Calculated properties

| compound | system | method | remark | Ge(attacked)–S(leaving) distance [angstrom] | separation between the Ge under attack and the incoming molecule's attacking H [angstrom] | distance between the attacking H of the molecule and the transferred H [angstrom] | r(leaving S···transferred H) [angstrom] |
|---|---|---|---|---|---|---|---|
| amorphous GeS2 | reaction Ge-S + H2 → Ge-H + H-S of one molecule with one Ge-S bond, at one 2.26 Å bond picked as typical, with the attacked Ge bonded to 4 S, and the leaving S to 2 Ge at an angle of 82° to the bond, in the product | r2SCAN+rVV10 | a learned potential made the glass | 3.47 | 1.53 | 3.84 | 1.35 |